MgO3V (space group Cmcm), (010) surface plane, 10.1 Å thick film | r2SCAN+rVV10 | magnetic moment 0.20 Bohr magnetons per atom
As4Ga3In3Sb2 (space group Pm), Se-for-As substitution (SeAs) (site 4 of 4), 1 out of 8 | r2SCAN-L | calculated E_gap (HOMO-LUMO) 0.000 eV